reaction AlCpI2* → AlI2* + (Cp)* on Al-terminated θ-CuAl2(001)
functional: RPBE//rev-vdW-DF2
remark: an adsorbate has partly split
forward barrier Ea,fwd, referenced to the adsorbed reactant: 0.77 eV

zinc-blende gallium arsenide, Gd dopant on a Ga site, neutral, 1e20 defects/cm³
functional: r2SCAN + T-matrix and Boltzmann transport
remark: this method missed its lab check
lattice thermal conductivity κL at 200 K: 26.0 W/mK
lattice thermal conductivity κL at 400 K: 15.5 W/mK
lattice thermal conductivity κL at 600 K: 11.1 W/mK

the transition state of the gas-phase ligand exchange Pt(MeCp)(CH3)3 + SiH2Cl2 → Pt(MeCp)(CH3)2Cl + SiH2ClCH3, singlet path
functional: ωB97X-D3(BJ)
length of the Pt-C bond being cleaved: 2.71 Å
MBO(Pt–C) for the breaking bond: 0.19
length of the Si-Cl bond being cleaved: 2.52 Å
MBO(Si–Cl) for the breaking bond: 0.49
length of the forming Pt–Cl bond: 3.03 Å
Mayer bond order (MBO) of the Pt–Cl bond being formed: 0.35

aqueous cleavage of the Si-N bond of Si(OH)3-NH2 (a cluster model of silicon nitride) by water (helped by acetic acid), 3 further explicit waters, etchant at 1 mol/L, associative path
functional: ωB97M-V/SMD//B3LYP-D4
remark: this method missed its lab check
reactant complex (RC) electronic energy relative to infinitely separated reactants: -57.1 kJ/mol
Eel(TS1) − Eel(separated reactants) for Si–O bond formation with H transfer: -49.5 kJ/mol
electronic energy of INT (adduct) relative to infinitely separated reactants: -83.3 kJ/mol
electronic energy of TS2 (Si-N bond cleavage) relative to the separated reactants: -60.9 kJ/mol
electronic energy of the exit-channel complex relative to the separated-reactant asymptote: -120.5 kJ/mol

free pair of neutral oxygen and tantalum atoms, lowest electronic state found, relative to the separate atoms
functional: scalar-relativistic ωB97M-V
remark: not checked against measurements; lacks spin-orbit coupling, which matters here
pair potential V(r) at r = 0.8 Å: 143.6 eV
pair potential V(r) at r = 0.9 Å: 79.99 eV
pair potential V(r) at r = 1 Å: 43.84 eV
pair potential V(r) at r = 1.1 Å: 22.23 eV
pair potential V(r) at r = 1.2 Å: 8.896 eV
pair potential V(r) at r = 1.3 Å: 0.773 eV

low-density a-InGaZnO4 model with ρ = 5.53 g·cm⁻³, O atom (bonded to 1 In, 1 Ga and 1 Zn; 2.83 Å from the defect) at an O vacancy (charge +2; the missing O was bonded to 2 In, 1 Ga and 1 Zn; nearest metals Zn at 2.2 Å, In at 2.5 Å, In at 2.6 Å, Ga at 3.0 Å and Ga at 3.3 Å)
functional: HSE06 on r2SCAN geometries
remark: such values missed their lab check; a learned potential made the glass; includes a lasting rearrangement of the glass
¹⁷O quadrupolar coupling constant C_Q: 5.62 MHz

F impurity at the hcp Ru (10-11)[1-210] symmetric tilt GB, substituting for Ru, 1.52 solute atoms per nm²
functional: PBEsol + Landauer transport
remark: the same calculation in r2SCAN missed its lab check on pure metals' clean boundaries
ΔRA relative to the clean boundary: 0.243 fΩ m²
resistance-area product: 0.526 fΩ m²
mean electron reflectivity: 46.0 %
Landauer G/A: 0.8739 ×10¹⁵ S/m²

perovskite SrTiO3 with 1 La for Sr and 1 Al for Ti in 8 formula units, one quasi-random cell, stress-free, space group P1, pseudocubic axes a ≤ b ≤ c
functional: r2SCAN+rVV10
remark: not checked against measurements; omits the quantum motion that keeps real SrTiO3 non-polar; includes local shifts around the defects
average polar displacement of Ti along a: 0.000 Å
average polar displacement of Ti along b: 0.005 Å
average polar shift of Ti in the c direction: 0.007 Å

polar Pca2₁ phase of Hf0.5Zr0.5O2 with 6.25 cat.% Sr and compensating vacancies on 3.12% of O sites, stress-free, one quasi-random Hf15Zr15Sr2O62 cell
functional: LDA
remark: not checked against measurements
ε∞ (mean): 5.20

wurtzite Al0.67Sc0.33N with 16.7% Ga on the cation sublattice, (0001) film at +1% biaxial strain, one quasi-random Al24Sc16Ga8N48 cell, single domain
functional: r2SCAN+rVV10
remark: not checked against measurements
elastic modulus C11: 298 GPa
elastic modulus C12: 144 GPa
elastic modulus C13: 129 GPa
elastic modulus C33: 193 GPa
elastic modulus C44: 103 GPa

gaseous Si(nPr)(OMe), name: methoxo(propyl)silicon
functional: binary-encounter-Bethe (BEB) theory on Hartree-Fock orbitals with an ωB97M-V threshold
remark: not checked against measurements
10 eV total electron ionisation (EI) cross-section: 0.539 Å²
12 eV total electron ionisation (EI) cross-section: 1.07 Å²
15 eV total electron ionisation (EI) cross-section: 2.48 Å²
20 eV total electron ionisation (EI) cross-section: 5.81 Å²
30 eV total electron ionisation (EI) cross-section: 10.8 Å²
50 eV total electron ionisation (EI) cross-section: 14.9 Å²

otherwise H-covered Si(001)-2×1, reaction Ga(CH3)3(g) → Ga(CH3)2* + CH3* (dissociative adsorption; Ga(CH3)2 goes to the Ge atom and CH3 to the Si atom) at the two atoms of one dimer (bare Si and bare Ge), 2.36 nm² cell
functional: r2SCAN+rVV10
new Ga-Ge bond length in the product: 2.43 Å
new C-Si bond length in the product: 1.89 Å

Sb substituting for Cu at the Σ5 (310)[001] symmetric tilt grain boundary in fcc Cu, one Sb atom per 0.20 nm² of boundary, pulled along its normal at 0 K with the lateral lattice held, 40-site bicrystal 3.6 Å across at its narrowest with boundaries 12 Å apart
functional: PBEsol
remark: not checked against measurements
theoretical tensile strength change compared with the solute-free boundary: -21.1 %

α-alumina (space group R-3c), defect pair of a C dopant on an O site and a H interstitial defect, charge +1, C1 symmetry, atom: the defect's C, with 1 H, 1 O and 4 Al as neighbours
functional: r2SCAN
on-site IFC along the stiffest principal axis (rest of the lattice fixed): 51.1 eV/Å²
on-site force constant along the intermediate principal axis (all other atoms fixed): 25.2 eV/Å²
self-force constant along the softest principal axis with the rest of the lattice frozen: 9.98 eV/Å²

the reaction Ru(acac)2(CO)2* → Ru(CH3C(O)CC(CH3)O)(acac)(CO)2* + H* on Ru/Si-terminated CsCl-type RuSi(110), acac: acetylacetonate
functional: rev-vdW-DF2
remark: this method puts whole depositions too far uphill
ΔE of reaction with adsorbates at infinite separation: -0.72 eV

4H-silicon carbide, defect pair of a H interstitial defect and a H interstitial defect, 4H polytype, charge -1, spin 1/2, about C1 symmetry, nucleus: Si with 4 C at 1.88 to 1.89 Å, 3.95 Å from the atom with the most spin
functional: r2SCAN on HSE06 geometries
remark: this charge is never the stable one
Voronoi spin population of the atom: 0.018 electrons

reaction Ta(CH3)4Cl* + H* → Ta(CH3)3Cl* + CH4* on Al-terminated Al3Ta(110)
functional: rev-vdW-DF2
remark: this method missed its lab check; a lower path, on which other bonds change too, may exist; a lower minimum lies just before the saddle
activation barrier with respect to the separately adsorbed reactants: 0.61 eV

reaction Rh(CH2CHCH2)3* + H* → Rh(CH2CHCH2)2* + CH3CHCH2* on Rh(111) precovered with 12.7 H per nm², 1.57 nm² cell
functional: r2SCAN+rVV10//rev-vdW-DF2
remark: the same calculation in rev-vdW-DF2 missed its lab check on clean surfaces' barriers; the path may rise further; only an estimate, as no saddle converged; the slab's lower magnetic state isn't used
activation barrier with respect to the separately adsorbed reactants: 0.50 eV

adsorbate-free (111) surface of CoSi2 with Si/Co/Si as its top three atomic layers, Se atom (bonded to 2 H, and to Co of the surface) of intact adsorbed H2Se, coverage 0.91 per nm²
functional: PBEsol ΔSCF on r2SCAN+rVV10 geometries
remark: not checked against measurements; at best metastable, as a reacted form is lower
ΔEB(Se 3d5/2) relative to Se bound to 2 H in H2Se(g), with the adsorbate-free work function φ added to the Fermi-referenced EB: -1.17 eV

amorphous HfO2 with 6.7×10¹⁴ OH/cm², full inhibitor layer of hexanethiol (bound by HexSH + OH* → C6H13S* + H2O), 1.19 nm² cell, 4.2 molecules per nm²
functional: r2SCAN+rVV10
remark: one patch of a glass that a learned potential made; the full layer is unfavourable at 200 °C and 100 Pa
largest gap diameter with the least tightly bound molecule missing: 2.8 Å
fraction of surface area covered by the molecules' vdW spheres: 0.92
largest opening diameter: 1.9 Å
mean top-atom height of the adsorbed molecules above the surface: 7.3 Å

β-silicon nitride (space group P63/m), defect pair of a B dopant on a Si site and an O dopant on a N site, charge -1, spin 1/2, on the N site with 3 Si at a mean 1.74 Å, about C1 symmetry, nucleus: Si with 4 N at 1.72 to 1.76 Å, 3.1 Å from the atom with the most spin
functional: HSE06
remark: this charge is never the stable one
Voronoi spin population of the atom: 0.025 electrons
integrated s spin density inside the atomic PAW sphere: 0.009 electrons
p-projected spin magnetization within the atom's PAW sphere: 0.010 electrons
d-projected spin magnetization within the atom's PAW sphere: 0.002 electrons

free pair of neutral rhodium and cadmium atoms, lowest electronic state found, the interaction energy over the bare nuclei's repulsion
functional: scalar-relativistic r2SCAN
remark: not checked against measurements
interatomic screening function at 0.8 Å separation: 0.0152
interatomic screening function at 0.9 Å separation: 0.0104
interatomic screening function at 1 Å separation: 0.00741
interatomic screening function at 1.1 Å separation: 0.00530
interatomic screening function at 1.2 Å separation: 0.00378
interatomic screening function at 1.3 Å separation: 0.00267

ZnCl + Cl⁺ + 2e⁻ channel in the electron ionization of gas-phase ZnCl2
functional: r2SCAN-D4//ωB97X-D3(BJ)
remark: not checked against measurements
0 K thermochemical threshold energy: 17.39 eV

wurtzite Al0.67Sc0.33N with 16.7% Y on the cation sublattice, stress-free, one quasi-random Al24Sc16Y8N48 cell, uniform polarization reversal through the layered hexagonal structure
functional: r2SCAN+rVV10
remark: not checked against measurements
ΔEsw (switching barrier): 89.4 meV per formula unit
reaction energy of polarization switching, E_final − E_initial, without dopant rearrangement: -0.7 meV per formula unit